Simulation summary

compound	space group	case	functional	remark	E_f [eV]
trigonal ordered Mo0.5W0.5S1.5Se0.5	P3m1	neutral molybdenum vacancy (next to 6 S), 36-atom cell, from the pure elements	r2SCAN+D3(BJ)	-	7.10
trigonal ordered Cd0.5Zn0.5S0.75Se0.25	P3m1	neutral cadmium vacancy (next to 1 S and 3 Se), 32-atom cell, from the pure elements	PW91	doubtful: it includes the strain energy of another functional's geometry	2.13
SiSn	R-3m	neutral Si vacancy (next to 4 Sn), 32-atom cell, Si-rich	GGA-PBEsol	doubtful	1.24
trigonal ordered W0.5Mo0.5N	P3m1	neutral molybdenum antisite on the tungsten site (site 1 of 2), under -2% of biaxial strain in the (0001) plane, 32-atom cell, from the pure elements	MACE-MPA-0 (machine-learned potential)	-	-0.26
trigonal AlGa5As6	P3m1	neutral aluminum antisite on the gallium site (site 3 of 5), 36-atom cell, from the pure elements	PET-OMAD-S (machine-learned potential)	-	-0.21
BaSrRh4Ge4	C2/m	neutral Ge vacancy (site 1 of 2), 30-atom cell, from the pure elements	PET-OMat-S (machine-learned potential)	-	2.41
hexagonal ordered In0.5Ga0.5S	P-6m2	neutral indium vacancy, 32-atom cell, from the pure elements	PBE+D3(BJ)	-	2.66
cubic AlAgLi2	F-43m	neutral lithium vacancy (next to 4 Ag and 4 Li), 32-atom cell, from the pure elements	WC	doubtful	1.45
orthorhombic ordered NbW0.5Mo0.5S4	Pmm2	neutral molybdenum antisite on the sulfur site (site 2 of 4), 24-atom cell, from the pure elements	r2SCAN+rVV10	-	3.95
Ta2WMoC4	Amm2	neutral Ta vacancy (site 1 of 2), 24-atom cell, from the pure elements	revTPSS	doubtful: it includes the strain energy of another functional's geometry	5.31
monoclinic Pt3TeS3Se2	Cm	neutral selenium antisite on the sulfur site (site 1 of 3), 27-atom cell, from the pure elements	r2SCAN+rVV10	doubtful: it includes the strain energy of another functional's geometry	0.09
tetragonal ZrNbCN	P4/mmm	neutral nitrogen vacancy, 32-atom cell, from the pure elements	MACE-MPA-0 (machine-learned potential)	-	2.76
kyanite (Al2SiO5)	-	neutral aluminum vacancy (site 4 of 4), 32-atom cell, from the pure elements	r²SCAN	-	13.04
orthorhombic SiC (silicon carbide)	Imm2	neutral carbon vacancy (site 3 of 3), 30-atom cell, Si-rich	MACE-MPA-0 (machine-learned potential)	-	1.14
orthorhombic TiAg2BaS4	I222	neutral titanium vacancy, 32-atom cell, from the pure elements	r²SCAN	-	7.17
hexagonal ordered W0.5Mo0.5S2	P-6m2	neutral tungsten antisite on the molybdenum site, 24-atom cell, from the pure elements	MACE-MPA-0+D3(BJ) (machine-learned potential)	-	0.10
trigonal ordered W0.5Mo0.5SeTe	P3m1	neutral molybdenum antisite on the tellurium site (next to 3 Mo), 24-atom cell, from the pure elements	rev-vdW-DF2	-	4.19
tetragonal tungsten disilicide	I4/mmm	neutral interstitial carbon, 27-atom cell, W-rich	GGA-PBE	doubtful: it includes the strain energy of another functional's geometry	4.94
tetragonal hafnium dihydride	-	neutral native hydrogen interstitial, 48-atom cell, H-rich	GGA-PBEsol	-	0.42
hexagonal TiBeB	P-6m2	neutral beryllium vacancy, 24-atom cell, from the pure elements	GGA-PBE	-	2.48
trigonal Sn3SeTe2	P-3m1	neutral tellurium vacancy, 24-atom cell, from the pure elements	r²SCAN	-	1.87
HfSnS3Se	P3m1	neutral S-on-Sn antisite, 24-atom cell, from the pure elements	MACE-MPA-0+D3(BJ) (machine-learned potential)	-	3.13
hexagonal ordered W0.5Mo0.5Se2	P-6m2	neutral interstitial hydrogen, 24-atom cell, from the pure elements	MACE-MPA-0+D3(BJ) (machine-learned potential)	-	0.55
orthorhombic ordered Ge0.5Si0.5O2	C2221	neutral oxygen vacancy (site 2 of 2), 24-atom cell, from the pure elements	PBE+D3(BJ)	-	3.78
cubic ordered Ta0.75Nb0.25	Fm-3m	neutral tantalum antisite on the niobium site, 32-atom cell, Nb-rich	GGA-PBEsol	-	-0.01
alpha-germanium telluride	-	neutral germanium antisite on the tellurium site, 32-atom cell, Ge-rich	MACE-MPA-0 (machine-learned potential)	-	1.02
hexagonal Cu2ThH2	P6/mmm	neutral copper vacancy, 30-atom cell, from the pure elements	GGA-PBEsol	-	0.81
NbMoS2Se2	P-6m2	neutral S-on-Se antisite, 24-atom cell, from the pure elements	PET-OMAD-S (machine-learned potential)	doubtful: it includes the strain energy of another functional's geometry	-0.33
willemite-II Si3N4	I-43d	neutral H interstitial, 28-atom cell, Si-rich	DFT-LDA	doubtful: it includes the strain energy of another functional's geometry	2.59
monoclinic Al2GaN3	Cm	neutral interstitial hydrogen, 24-atom cell, from the pure elements	GGA-PBE	-	3.35
orthorhombic SnCa3H2	Cmcm	neutral tin vacancy, 24-atom cell, from the pure elements	PET-OMat-S (machine-learned potential)	-	2.95
ordered GeS0.5Se0.5	-	neutral germanium vacancy (5-fold site) in a sheet, 36-atom cell, from the pure elements	r²SCAN	doubtful: it includes the strain energy of another functional's geometry	0.63